Within ωB97X-D3(BJ), gaseous SbH(NEtMe)2 (name: bis(ethylmethylamido)hydridoantimony) is found to have a Hirshfeld charge on Sb of 0.36 e, a Hirshfeld charge q of the H atom bonded only to the central Sb of -0.07 e and a Hirshfeld charge on each ethylmethylamido ligand of -0.15 e.